breakdown of RuCl2(CO)2* into RuCl2(CO)* and CO* on an Ru(0001) surface carrying a preadsorbed Cl layer of 5.9 atoms per nm², lateral cell area: 1.02 nm² by RPBE//rev-vdW-DF2 (remark: the barrier may be too high, as the path starts above the reactants' lowest state; the saddle has no imaginary mode on a rigid slab; the barrier may be too low, as DFT didn't follow the whole path; an earlier saddle may be higher) => E$_{a}$ from the adsorbed reactant 1.38 eV, transition-state destabilisation relative to the clean surface, both energies referenced to the gas (positive = less stable) 3.54 eV